Calculated properties

4H-NbSe$_{2}$ (P$\bar{6}$m2, no. 187); TM; mean density of states in a window of roughly ±0.4 eV centred on E$_{F}$: 0.737 states/eV per atom
La$_{5}$B$_{2}$N$_{4}$O$_{2}$ (P$\bar{1}$, no. 2); GGA-PBEsol; mean density of states in a window of roughly ±0.4 eV centred on E$_{F}$: 0.247 states/eV per atom
TiWHf$_{2}$O$_{8}$ (Pm, no. 6), Cl$_\text{O}$ defect (site 6 of 8), 1/16 substitution; GGA-PBEsol (remark: doubtful); mean density of states in a window of roughly ±0.4 eV centred on E$_{F}$: 0.261 states/eV per atom; spin polarization near the Fermi level: 55.86 %; net magnetic moment of the simulation cell (spin only): 4.966 μB
Ba3Hf2MoO9 (P-3m1), neutral Ba vacancy (site 2 of 2), 30-atom cell; BLYP; mean density of states in a window of roughly ±0.4 eV centred on E$_{F}$: 0.264 states/eV per atom; spin polarization near the Fermi level: 27.35 %; net magnetic moment of the simulation cell (spin only): 1.264 μB; maximum site-projected spin moment: 0.982 μB
Sc$_{8}$C$_{3}$O (R$\bar{3}$m, no. 166), neutral V$_\text{Sc}$ defect (next to 2 C and 1 O), supercell of 48 atoms; HISS; mean density of states in a window of roughly ±0.4 eV centred on E$_{F}$: 0.342 states/eV per atom
Cu; HSE12s; mean density of states in a window of roughly ±0.4 eV centred on E$_{F}$: 0.224 states/eV per atom
AlInSc$_{2}$C (P4/mmm, no. 123); HSE; mean density of states in a window of roughly ±0.4 eV centred on E$_{F}$: 0.158 states/eV per atom; G$_{H}$: 88.00 GPa; isotropic Young's modulus in the Voigt–Reuss–Hill (VRH) scheme: 209.0 GPa; elastic tensor component C$_{11}$: 232.7 GPa; elastic tensor component C$_{12}$: 22.46 GPa; elastic tensor component C$_{13}$: 74.51 GPa
Mo$_{2}$NbTaC$_{4}$ (Cm, no. 8); r²SCAN; mean density of states in a window of roughly ±0.4 eV centred on E$_{F}$: 0.514 states/eV per atom; E$_{mix}$ (ref. Ta$_{3}$NbC$_{4}$ and NbMo$_{3}$C$_{4}$, both Fmm2): -1.549 meV atom⁻¹
PtCa$_{3}$Sr (Pm$\bar{3}$m, no. 221); AM05; mean density of states in a window of roughly ±0.4 eV centred on E$_{F}$: 0.664 states/eV per atom; G$_{H}$: 16.97 GPa; isotropic Young's modulus in the Voigt–Reuss–Hill (VRH) scheme: 42.69 GPa; elastic tensor component C$_{11}$: 60.54 GPa; elastic tensor component C$_{12}$: 13.85 GPa; elastic tensor component C$_{44}$: 13.67 GPa
Al$_{2}$PdPtCa (P4/nmm, no. 129); SOGGA; mean density of states in a window of roughly ±0.4 eV centred on E$_{F}$: 0.484 states/eV per atom
ScPt5P (P4/mmm); BEEF-vdW; mean density of states in a window of roughly ±0.4 eV centred on E$_{F}$: 0.253 states/eV per atom
TaZr$_{7}$C$_{4}$ (P3m1, no. 156); HSEsol; mean density of states in a window of roughly ±0.4 eV centred on E$_{F}$: 0.575 states/eV per atom; E$_{mix}$ (ref. Zr$_{2}$C and Ta$_{2}$C, both P$\bar{3}$m1): 28.27 meV atom⁻¹